Within r2SCAN meta-GGA, LaYP2 in R-3m, rhombohedral is found to have a unit cell dimension a of 4.156 Å and a c-axis length of 20.36 Å.